First-principles data

At the B3LYP-D4/C-PCM level, the second intermediate in the aqueous cleavage of the Hf-O bond of Hf(OSiH3)2(OH)-OSiH3 (a cluster model of a silicate of Hf) by HF2⁻ (3 further explicit waters, etchant at 1 mol/L, a path on which the metal first binds the new group; at this point: with the bond whole and a new group other than water on the metal) shows a Hf-O distance (bond to the leaving group) of 2.093 Å. At the r2SCAN+rVV10 level, an α-In2Se3-type monolayer of Al2Te3 (relaxed from a polar start, fourfold metal below and sixfold above) (remark: not checked against measurements) shows a thickness between its outer atomic planes of 6.85 Å, a height of the middle anion above the metals' mean of 0.422 Å, an out-of-plane 2D polarization (positive upward) of -12.67 pC/m and an electrostatic potential step (vacuum above minus below) of -1.431 V. At the r²SCAN level, a free-standing (0001) slab, 1.09 nm thick, of TaSi₂ in P6₂22 (5 atomic layers, 300 K, current along [10-10]) (remark: not checked against measurements) shows a ballistic conductance per width of 8.17 G₀/nm, a ballistic conductance per cross-sectional area of 0.579 ×10¹⁵ S/m², a ratio to the bulk's ballistic conductance per area of 1.63 and a ratio to the bulk's conductivity (at the same constant relaxation time) of 1.21. At the r²SCAN level, a freestanding nanowire (growth direction [110], diameter 0.58 nm) of AlNb₃ in Pm3̄n (11 atoms per repeat, as Al3Nb8) (remark: partly reconstructed from the ideal cut; magnetic here, unlike the bulk, perhaps spuriously; functionals differ widely on its moments) shows a density of states at the Fermi level (broadened, with the Fermi level inside its gap) of 0.104 states/(eV atom).